Simulation summary

Within HSE06@PBE, antifluorite sodium sulphide (biaxial ε∥ = -0.8%, (001) plane) is found to have a theoretical minimum direct band gap of 3.421 eV.

Within HSE06, W₂MoSi₆ in C222 is found to have a theoretical minimum direct band gap of 0.997 eV.